DFT results

formula & space group & system & functional & remark & result \\
\hline
the gas-phase reaction cyclo[CH(CH2CH3)CH2CH2CH2CH2CH2] → cyclo[CH(CH2CH3)CH2CH2CH2CHCH] + H2 & - & - & r2SCAN-D4//PBE0-D3(BJ) & not checked against measurements & reaction enthalpy at 298 K 122.8 kJ/mol \\
a-In–Ga–Zn–O with cation ratio In:Ga:Zn = 1:2:1 & - & O atom (bonded to 1 In, 2 Ga and 1 Zn; 3.30 Å from the defect) at interstitial H (charge -1; as a hydroxyl; nearest metals Ga at 2.5 Å, Ga at 2.6 Å, Ga at 2.9 Å, Ga at 3.0 Å and Zn at 3.2 Å) & LAK on r2SCAN geometries & such values missed their lab check; a learned potential made the glass; metals trap two of the electrons, and in HSE06 such forms are almost never as stable as charge +1 & quadrupole coupling C_Q of ¹⁷O 2.90 MHz \\
Au adatom on a freestanding 1T-phase ZrSe$_2$ monolayer & - & - & rev-vdW-DF2 & not checked against measurements & formation energy when neutral (from fcc Au) 1.48 eV \\
substrate-free Hf$_{0.5}$Zr$_{0.5}$O$_2$ film with a thickness of 8 cation layers, cut parallel to the (011) plane of the polar Pca21 crystal & - & polar axis c, Hf and Zr in alternate planes, with 1 × (Cl⁻ added on the positive face and H⁺ added on the negative face) per 37 Å² cell & r2SCAN+rVV10 & not checked against measurements; sensitive to the arrangement of H; the k-mesh can miss a band edge & electron affinity (from the bulk band edge, polarization's positive face) 4.22 eV; electron affinity (from the bulk band edge, polarization's negative face) 1.57 eV \\
an O vacancy with added Cl near the interface of amorphous Al2O3 on amorphous InGaZnO4 & - & 2.4 Å into the amorphous InGaZnO4 from interface 1 & hybrid DFT (HSE06) & one site in one model; shallow levels aren't counted & stable charge across the gap of amorphous InGaZnO4 1 e \\
O vacancy close to the SiO$_2$/GaN interface for the two polar orientations of GaN & - & 4.4 Å into the amorphous SiO2 from interface 1, the Ga face, (0001), of GaN against SiO2, at a site bonded to 2 Si & hybrid DFT (HSE06) & one site in one model; one charge is only metastable; the defect moves or rebonds away from this site; not converged with the cell's size; this method missed its lab check; includes rebonding & mass-weighted displacement ΔQ between the charge states (+2/0) 16.7 amu^½ Å \\
0.25 ML O(fcc)/Ir(111)-(2×2) & - & C atom (in CO; bonded to O, and to O of the surface) of reacted dicobalt hexacarbonyl tert-butylacetylene (split into C10H10Co2O4 (on Ir), CO (on Ir and O) and CO2 (with O from the slab, with no bond to the surface)), coverage 0.98 per nm² & PBEsol ΔSCF on r2SCAN+rVV10 geometries & its lab check passed, but had no case like this; other products may be lower & core-level C 1s binding energy (from the Fermi level, calibrated to one measured line) 288.74 eV \\
gas-phase dissociative electron attachment e⁻ + GaCl2(StBu) → GaCl(StBu) + Cl⁻ & - & - & ωB97M-V//ωB97X-D3(BJ) & not checked against measurements & thermochemical threshold energy at 0 K 0.63 eV \\
Si(110), with one H on each top Si atom & - & reaction Si-H* + SiH3Me → Si-SiH2Me* + H2 (SiH3Me = methylsilane), 1.25 nm² cell & ωB97M-V//r2SCAN+rVV10 & r2SCAN+rVV10 missed its lab check on barriers; a lower path may exist & activation barrier (from the adsorbed state) 2.83 eV; transition-state energy (relative to the separated reactants) 2.58 eV \\
two-atom system of uncharged Te and Ir in free space & - & lowest electronic state found, classical scattering by the repulsive part of the potential, by centre-of-mass energy & scalar-relativistic Hartree-Fock & not checked against measurements & momentum-transfer cross section (at 100 eV) 5.81 Å²; momentum-transfer cross section (at 300 eV) 3.82 Å²; momentum-transfer cross section (at 1000 eV) 2.20 Å²; momentum-transfer cross section (at 3000 eV) 1.24 Å² \\
C54 TiSi$_2$ with Sb substituted on Si sites at the (131) twin boundary & - & substituting for Si 3.3 Å from the boundary plane, one solute atom per 0.73 nm², with a the shortest axis and c the longest & DFT (r2SCAN) & not checked against measurements & segregation energy from a substitutional site in bulk TiSi2 (negative if bound) 0.10 eV \\
fluorite CoSi$_2$ Σ11 (113)[1$\bar{1}$0] symmetric tilt boundary with Mg replacing Si & - & 1.07 solute atoms per nm² & LAK + Landauer transport & the same calculation in r2SCAN missed its lab check on pure metals' clean boundaries; may not be converged & specific resistance added to the clean boundary's -0.38 fΩ m²; specific resistance 1.69 fΩ m²; mean electron reflection probability 57.2 %; Landauer conductance per area 0.3396 ×10¹⁵ S/m² \\
one Cl atom replacing one O atom in a-InGaZnO$_4$ cooled at a rate of 270 K ps⁻¹ & - & at an O site originally bonded to Zn at 1.89 Å, Zn at 1.95 Å, Zn at 2.10 Å, In at 2.17 Å, Fermi level at the conduction band minimum, against ½Cl2 and ½O2 & DD-PBE0 & a learned potential made the glass; not checked against measurements; one site in one model; includes a lasting rearrangement of the glass & formation energy (charge +1) 1.14 eV; formation energy (charge -1) 1.03 eV \\
clean Cu(111) surface & - & tetrakis(ethylmethylamido)hafnium adsorbed on a full inhibitor layer of butylphosphonic acid (bound by BuPO3H2 → PC4H10O3* + ½ H2; 5.4 per nm²), less one molecule per cell,, 1.48 nm² cell & optB88-vdW//r2SCAN+rVV10 & not checked against measurements; the reference layer relaxed to a lower form & molecular adsorption energy (negative if bound) -0.86 eV \\
beta-gallium oxide & - & Ga self-interstitial, charge +3, on the Ga site with 6 O at 1.94 to 2.08 Å, atom: Ga with 4 O at 1.78 to 1.99 Å, part of the defect & r2SCAN ΔSCF & such values missed their lab check, which had only other elements & core-level Ga 2p binding-energy shift (relative to the mean over Ga's sites in the perfect crystal) 1.97 eV; initial-state part of the Ga 2p shift (relative to the mean over Ga's sites in the perfect crystal) 2.13 eV; final-state (screening) part of the Ga 2p shift (relative to the mean over Ga's sites in the perfect crystal) -0.16 eV \\
amorphous In-Zn oxide (In:Zn = 1:5) & - & Zn atom (with a share of the trapped electrons; neighbours O at 1.95, 1.99 and 2.02 Å; nearest metal Zn at 2.44 Å; 3.89 Å from the defect) at an O vacancy holding one H (charge -1; as H on metal; the missing O was bonded to 4 Zn; nearest metals Zn at 1.8 Å, Zn at 1.9 Å, Zn at 2.1 Å, Zn at 2.7 Å and Zn at 3.1 Å) & LAK on r2SCAN geometries & such values missed their lab check; a learned potential made the glass; it may ionize in a larger cell; metals trap two of the electrons, and in HSE06 such forms are almost never as stable as charge +1 & quadrupole coupling C_Q of ⁶⁷Zn 25.1 MHz; field-gradient asymmetry η 0.26 \\
amorphous Ta$_2$O$_5$ with 4.7 OH per 100 Å² of surface & - & reaction [C4H9O3P]H* + Hf(NMe2)4 → [C4H9O3P]Hf(NMe2)3* + HNMe2 (Hf(NMe2)4 = tetrakis(dimethylamido)hafnium) at a full inhibitor layer of butylphosphonic acid (bound by BuPO3H2 + OH* → PC4H10O3* + H2O; 4.7 per nm²), 1.27 nm² cell & r2SCAN+rVV10 & an unconfirmed saddle; one patch of a glass that a learned potential made; the slab has a lower form & Bader charge of the reacting O atom at the transition state -1.49 e; Bader charge of the reacting H atom at the transition state 0.58 e; Bader charge of the reacting Hf atom at the transition state 2.40 e; Bader charge of the reacting N atom at the transition state -1.24 e \\
hydroxylated wz-ZnO(0001) slab with a bridging OH surface density of 5.6 nm⁻² & - & RuO4 adsorbed, 1.08 nm² cell & r2SCAN+rVV10 & includes a rearrangement of the surface; the polar slab has an unscreened field & change in the cell's dipole moment on adsorption (positive if its positive end points outward) -1.02 e Å; zero-point correction to the adsorption energy 0.06 eV; harmonic entropy of adsorption (250 °C, 1 bar) -177 J/(mol K) \\
clean Ru(0001) surface & - & reaction RuCpEt(CO)2 → Ru(C5H5)Et(CO)* + CO* (RuCpEt(CO)2 = dicarbonyl(cyclopentadienyl)(ethyl)ruthenium), 1.01 nm² cell & r2SCAN+rVV10 & not checked against measurements & reaction energy (from the separated reactants to the adsorbed products, with the surface annealed) -3.89 eV \\
amorphous SiO2 with 4.1 OH per nm² & - & reaction O-H* + SiH2I2 → O-SiH2I* + HI (first ligand exchange), 1.45 nm² cell & rev-vdW-DF2//r2SCAN+rVV10 & r2SCAN+rVV10 missed its lab check on barriers; one patch of a glass that a learned potential made & activation barrier (from the adsorbed state) 0.93 eV; transition-state energy (relative to the separated reactants) 0.25 eV; reverse barrier (from the adsorbed products) 0.84 eV; overall barrier (largest rise from any state to a later one, desorption included) 0.93 eV \\
(21$\bar{3}$4)-twin boundary in WC-prototype TaN & - & - & DFT (r2SCAN) & a lower structure may exist & radius of the largest interstitial hole, to the nearest nucleus 2.23 Å \\
Sr$_2$Bi$_3$ & No. 52 & r2SCAN structure, axes c < b < a & LAK & without dispersion, so weakly bound layers or chains may lie too far apart & ballistic conductance per area (across the (001) plane) 0.224 ×10¹⁵ S/m²; ballistic conductance per area (across the (100) plane) 0.0745 ×10¹⁵ S/m²; ballistic conductance per area (across the (010) plane) 0.235 ×10¹⁵ S/m²; ballistic conductance per area (across the (110) plane) 0.217 ×10¹⁵ S/m²; ballistic conductance per area (across the (101) plane) 0.209 ×10¹⁵ S/m²; ballistic conductance per area (across the (011) plane) 0.197 ×10¹⁵ S/m² \\
gaseous Ti(NEtMe)4 & - & name: tetrakis(ethylmethylamido)titanium & ωB97M-V//ωB97X-D3(BJ) & - & change in the cation's energy on relaxing from the neutral's geometry -0.69 eV \\
substrate-free HfO$_2$ film with a thickness of 8 cation layers, cut parallel to the (011) plane of the polar Pca21 crystal & - & polar axis c, with 1 × (F⁻ added on the positive face and H⁺ added on the negative face) per 37 Å² cell & LDA on r2SCAN+rVV10 geometries & not checked against measurements & surface energy (mean of both faces, relative to the crystal and free HF at 0 K) 1.20 J/m²; energy relative to the bulk monoclinic (P21/c) phase and free HF at 0 K 394.8 meV per cation; energy of the crystal that it was cut from relative to the bulk monoclinic (P21/c) phase 48.6 meV per cation \\